Formula; Space group; System; Theory; Remark; Result
Be2 Se3 Zn1; Imm2; -; r2SCAN+rVV10; -; volume 18.7 Å³ per atom
hafnon (HfSiO₄); -; interstitial copper atom; the study of a defect (r2SCAN, against HSE06's band edges); -; "defect's formation energy in mid-gap, under the growth that favours it 3.47 eV; mid-gap cost of interstitial Cu from its element 3.47 eV"
Hf5 Mg2 O12; P1̄; -; r2SCAN meta-GGA; -; energy of formation -3.58 eV per atom
Ag3 Al5 S9; P1; -; r2SCAN+rVV10; -; energy of formation -0.95 eV per atom
Al1 As7 Be8 Gd1 Na7 O32; C2; -; r2SCAN meta-GGA; the magnetic order is undecided; "largest atomic moment 6.86 μB; magnetisation 0.12 T; lead of parallel spins over the best other order 0.0 meV per magnetic atom"
As1 Pd3; P4₂/n; -; HSE06 hybrid DFT; -; energy of formation -0.49 eV per atom
Ni2 Sn1 Zr1; P6₃/mmc; -; r2SCAN meta-GGA; -; bulk modulus 158 GPa
CsPd4As2; R-3m; (0001) surface, slab: large; r2SCAN meta-GGA; -; adsorption energy of H by r2SCAN 0.10 eV